DFT results

1. K3Ag2AuCl6 (C2/m): HSE06 (remark: doubtful: it includes the strain energy of another functional's geometry) energy of mixing from KAuCl2 and KAgCl2 in the C2/m structure -1.768 meV/atom